Crystal; Symmetry; Case; Method; Result
Sb₃Al₂N₅; I4̄m2, #119; with the lattice vectors of In₃Al₂N₅; SCAN; density of states within about 0.2 eV of the Fermi level 0.358 states/eV per atom
delafossite ScCuO2; R-3m; -; HSE06; energy of formation -2.58 eV per atom